crystal; space group; case; theory; remark; result
an adlayer of atomic Br on Si-terminated C49-TiSi2(021) (axes a < c < b); -; 1.36 nm² cell; rev-vdW-DF2; "at best metastable in rev-vdW-DF2; may be far too high, as forms that rebuild the surface were set aside"; "work function (11.1 per nm²) 5.46 eV; mean Bader charge per adsorbate (11.1 per nm²) -0.51 e"
cubic molybdenum; Im-3m; substrate-free layer, 1.78 nm thick, parallel to the (110) plane, 8 atomic planes, ordered array of 7.1 F adatoms per nm² on the upper surface; RPBE on rescaled r2SCAN geometries; this method missed its lab check on elements' work functions; work function (mean of the top and bottom faces) 4.71 eV
F adatom overlayer on Ir(111); -; periodic surface cell of 1.03 square nanometres; rev-vdW-DF2; -; "work function (1.0 per nm²) 6.08 eV; mean Bader charge per adsorbate (1.0 per nm²) -0.57 e; work function (3.9 per nm²) 6.85 eV; mean Bader charge per adsorbate (3.9 per nm²) -0.51 e; work function (5.8 per nm²) 7.30 eV; mean Bader charge per adsorbate (5.8 per nm²) -0.50 e"
adlayer of COD on Ru(0001); -; 1.59 nm² cell, cod: 1,5-cyclooctadiene; rev-vdW-DF2; -; "work function (0.6 per nm²) 4.30 eV; mean Bader charge per adsorbate (0.6 per nm²) -0.37 e; work function (1.3 per nm²) 3.68 eV; mean Bader charge per adsorbate (1.3 per nm²) -0.54 e; work function (1.9 per nm²) 3.24 eV; mean Bader charge per adsorbate (1.9 per nm²) -0.60 e"
Cu; Fm-3m; free-standing 0.85 nm diameter [111] nanowire, 31 atoms per repeat; PBEsol on rescaled r2SCAN geometries; this method missed its lab check on elements' work functions; work function 4.41 eV